First-principles data

According to RPBE//rev-vdW-DF2, the loss of one Cl atom from adsorbed BHCl₂ to the Mo(321) surface, leaving BHCl* and Cl* (remark: not checked against measurements) has a ΔE_r (each adsorbed species calculated separately) of -1.38 eV.
At the optB88-vdW//rev-vdW-DF2 level, the loss of one H atom from adsorbed SiH₂OH to the Ru(101̄1) surface, leaving SiHOH* and H* (remark: not checked against measurements) shows a ΔE_r (each adsorbed species calculated separately) of -0.32 eV.